CsTaF6 (space group R-3, #148) by G0W0 with spin-orbit coupling => calculated band gap 11.1 eV
Cu5AuGa2Al4O12 (space group P2/m, #10) by HSE06 => calculated band gap 2.9 eV
Ba8Hf3Sb4O24 (space group Cmmm) by r2SCAN => calculated band gap 3.8 eV
Na10YSb9Te20 (space group C2/c, #15) by r2SCAN => calculated band gap 1.2 eV
Mg17Zn5Ga2Se24 (space group Pm, #6) by HSEsol => calculated band gap 1.0 eV
Sr5PtSe4 (space group R-3m, #166) by r2SCANh => calculated band gap 2.4 eV
KH2S3 (space group P1, #1) by HSE06 => calculated band gap 3.2 eV
PbCu2GeS4 (space group P3_121, #152) by HSE06 => calculated band gap 2.1 eV [observed: PbCu2GeS4 (phase not stated): band gap = 1.55 eV (trigonal)]
ZnIn2SnO6 (space group R3) by r2SCAN => calculated band gap 1.8 eV
Y2Ga2Sb (space group R-3m, #166) by r2SCAN => calculated band gap 0.0 eV
GaB6 (space group C2/m, #12) by r2SCAN => calculated band gap 0.0 eV
TlTaF8 (space group Fmm2, #42) by HSE06 => calculated band gap 5.5 eV
CaSiF6 (space group Pn-3) by HSE06 => calculated band gap 10.0 eV
CaPbS2 (space group I4_1/amd, #141) by G0W0 with spin-orbit coupling => calculated band gap 1.7 eV
CaMgAsI (space group R-3m, #166) by HSE06 => calculated band gap 2.5 eV
MgZn5Ga3Sb3N12 (space group Pc, #7) by HSE06 => calculated band gap 2.2 eV